First-principles data

Compound  Symmetry  Case  Functional  Remark  Calculated energy gap [eV]
PtNi3  I4/mmm  -  hybrid DFT (HSE06)  -  0.00
HfGeO4  C2/m  -  DFT-PBEsol  doubtful: two programs disagree under PBEsol  3.45
YRu2Zn3  P6/mmm, #191  -  DFT (LDA)  -  0.00
Na3BrI2  P1, #1  P1 chemical order, 50% hetero-pairs  hybrid DFT (HSE06)  -  4.66
CoPtNiSi3  Pmm2, #25  -  PBEsol+DMFT  -  0.00
AgZn5  Cmmm, #65  -2.25% [010] uniaxial strain  hybrid DFT (HSE06)  -  0.00
Pb4MgSe3Te2  R-3m  -  mBEEF  -  0.71
TiCo5  Cm  -0.75% biaxial strain in the (010) plane  DFT (r2SCAN)  doubtful  0.00